Calculated properties

According to r²SCAN+SOC, Ag₂CdGeTe₃Se (Cm) (remark: doubtful: it includes the strain energy of another functional's geometry) has an enthalpy of mixing ΔH_mix from the I4̄2m end members Ag₂CdGeTe₄ and Ag₂CdGeSe₄ of 6.411 meV atom⁻¹.
According to BEEF-vdW, RuPdZnGa (Pmmm) has a DOS near E_F (about ±0.2 eV) of 0.407 states/eV per atom, an average band velocity magnitude at E_F of 4.788 10⁵ m/s, a polarization-averaged intraband plasma energy of 4.803 eV and an orientation-averaged ρλ product of 13.29 10⁻¹⁶ Ω m².